First-principles data

At the PBEsol level, Ga1 O3 Sc1 in C2/c, monoclinic shows an effective mass of electrons of 0.48 m0.
At the rSCAN level, Bi2Sb2STe5 in R3m (+2% uniaxial strain along [11-20]) shows an effective mass of electrons of 0.24 m0.
According to r²SCAN, BaCdTiSe4 in P21/m (on the lattice of BaSrTiSe4) (remark: doubtful: a control may not isolate what it is meant to, or may not be quite as described) has an effective mass of electrons of 1.02 m0.
At the vdW-DF2 level, H6 Li3 Rh1 in C2/m, monoclinic shows an effective mass of electrons of 1.02 m0.